Simulation summary

Formula  Symmetry  Functional  Remark  Alloy formation enthalpy from the C2/m parent compounds In<sub>2</sub>Sc<sub>3</sub>N<sub>5</sub> and In<sub>2</sub>Sc<sub>3</sub>P<sub>5</sub> [meV/atom]
monoclinic In<sub>2</sub>Sc<sub>3</sub>P<sub>3</sub>N<sub>2</sub>  C2/m  PBEsol  doubtful: the cell and its end members may not have kept one structure  153.7